## Cs₂BiSb₂ (Fmmm)
r2SCANh results
magnetic moment: 0.00 μB/atom

## cubic rubidium telluride
HSE06 results
calculated electronic band gap: 2.66 eV
measured: Rb2Te (phase not stated): band gap 3.3 eV

## GaB₁₅As₈P₈ (0 1 0) surface (C2)
r²SCAN results
γ_surf: 1.70 J m⁻²

## Li₂HgSiSe₄ (1 1 2) surface (I4̄2m)
r²SCAN results
γ_surf: 0.40 J m⁻²

## CuGa2SbTe2 (I-4m2)
HSE06 results
calculated electronic band gap: 0.59 eV

## SrMg₂(PO₄)₂ (P3̄), spin polarisation off
PBE0 results
calculated electronic band gap: 7.44 eV

## ReB2-type tungsten diboride (101̄0) surface
r²SCAN results
γ_surf: 3.32 J m⁻²

## TiPd₅Ge (1 0 1) surface (P4/mmm)
r²SCAN results
γ_surf: 1.64 J m⁻²

## Nd₂MnGaO₆ (P2₁/c)
HSE06 results
heat of formation: -2.75 eV atom⁻¹

## Rb₂MnF₈ (0 1 1) surface (Pnma)
r2SCAN+rVV10 results
remark: the crystal distorts in a learned potential
IE (semilocal DFT): 7.35 eV
electron affinity at the semilocal level: 6.67 eV

## ScIrSi2 (Pnma)
r²SCAN results
heat of formation: -0.85 eV atom⁻¹

## Pd₆SnBi₂ (I4mm)
r²SCAN results
shear elastic modulus: 30 GPa
Young's modulus of elasticity: 82 GPa